DFT results

formula  space group  theory  absorptive part of the interband relative permittivity at 0.5 eV  absorptive part of the interband relative permittivity at 0.75 eV  absorptive part of the interband relative permittivity at 1 eV  absorptive part of the interband relative permittivity at 1.25 eV  absorptive part of the interband relative permittivity at 1.5 eV  absorptive part of the interband relative permittivity at 2 eV
V3Mn4Ge  Pmmm  r2SCAN meta-GGA  36  29  26  23  21  23